formula & space group & system & method & remark & ΔBE(Ge 2p) vs. defect-free bulk [eV] \\
\hline
diamond-cubic Ge & Fd-3m & point defect Cu_i, at the measured lattice, charge +1, atom: Ge with 4 Ge at 2.45 to 2.49 Å and 1 Cu at 2.53 Å, 2.5 Å from the defect & HSE06 ΔSCF on r2SCAN geometries & such values missed their lab check; one k-point can split like atoms by about 0.3 eV & 0.32 \\